{"compound": "Hf3Ti2TaN6", "space_group": "C2/m", "method": "DFT-PBEsol", "density of states within about 0.4 eV of the Fermi energy [states/eV per atom]": 0.378, "GH [GPa]": 178.9, "polycrystalline Young's modulus (Hill) [GPa]": 446.1, "Poisson's ratio νH in the Hill approximation": 0.247, "longitudinal sound velocity vl (polycrystalline) [km s⁻¹]": 6.736, "vt (polycrystal) [km s⁻¹]": 3.905}
{"compound": "Rh4PtGa5", "space_group": "P4/mmm", "system": "neutral V_Pt, 40-atom cell", "method": "SOGGA", "density of states within about 0.4 eV of the Fermi energy [states/eV per atom]": 0.354}
{"compound": "Co2NiAgAl4", "space_group": "C2/m", "method": "DFT (LDA)", "density of states within about 0.4 eV of the Fermi energy [states/eV per atom]": 0.484}
{"compound": "Hf4SiC2", "space_group": "P21/m", "system": "Ge substituting for C, 1 in 8", "method": "DFT (r2SCAN)", "density of states within about 0.4 eV of the Fermi energy [states/eV per atom]": 0.380}
{"compound": "TaMo3Se8", "space_group": "P-6m2", "method": "r2SCAN+D3(BJ)", "density of states within about 0.4 eV of the Fermi energy [states/eV per atom]": 0.195}
{"compound": "Sr2In2Al", "space_group": "C2/m", "system": "neutral Al_i, 30-atom cell", "method": "r2SCAN+SOC", "density of states within about 0.4 eV of the Fermi energy [states/eV per atom]": 0.432}
{"compound": "Ir2CoNiAl4", "space_group": "P4/mmm", "system": "Fe substituting for Ni, 1 in 4", "method": "BLYP", "density of states within about 0.4 eV of the Fermi energy [states/eV per atom]": 0.377, "spin polarization near EF [%]": 10.39, "net spin magnetic moment per cell [Bohr magnetons]": 2.45, "maximum local spin moment [Bohr magnetons]": 0.522}
{"compound": "HfCrP", "space_group": "P-62m", "method": "MGGAC", "density of states within about 0.4 eV of the Fermi energy [states/eV per atom]": 0.691}
{"compound": "Y3IrPd2Al3", "space_group": "P31m", "system": "Au_Pd, 1 in 6", "method": "DFT (LDA)", "remark": "doubtful: the average over energy may be far from the value at the Fermi level itself, and can even change the other way", "density of states within about 0.4 eV of the Fermi energy [states/eV per atom]": 0.708}
{"compound": "Ti2Al2Hf2C5", "space_group": "R-3m", "system": "B_C (5-fold site), 1 in 15", "method": "hybrid DFT (HSE06)", "density of states within about 0.4 eV of the Fermi energy [states/eV per atom]": 0.139}
{"compound": "ordered EuZn2Si0.5Ge1.5", "space_group": "Amm2", "method": "BLYP+U+SOC", "density of states within about 0.4 eV of the Fermi energy [states/eV per atom]": 0.303, "maximum local spin moment [Bohr magnetons]": 6.705, "largest absolute orbital contribution to an atom's magnetic moment [Bohr magnetons]": 0.030}
{"compound": "PtTe", "space_group": "R-3m", "method": "rev-vdW-DF2", "density of states within about 0.4 eV of the Fermi energy [states/eV per atom]": 0.456}
{"compound": "TiSnS2Se2", "space_group": "Cm", "system": "neutral V_Se (site 3 of 3), 36-atom cell", "method": "HISS", "remark": "doubtful: the run may have ended in a false, metastable or unconverged electronic or spin state", "density of states within about 0.4 eV of the Fermi energy [states/eV per atom]": 0.214}
{"compound": "RuTlOCl4", "system": "Te_Cl in a sheet, 1 in 16", "method": "HISS", "density of states within about 0.4 eV of the Fermi energy [states/eV per atom]": 0.206}
{"compound": "Sc3Hf5N8", "space_group": "R-3m", "system": "neutral Sc_Hf (site 2 of 3), 32-atom cell", "method": "DFT-PBEsol", "density of states within about 0.4 eV of the Fermi energy [states/eV per atom]": 0.236}
{"compound": "Ta5CN4", "space_group": "P-6m2", "system": "P_N (site 2 of 2), 1 in 16", "method": "optB88-vdW", "density of states within about 0.4 eV of the Fermi energy [states/eV per atom]": 0.316}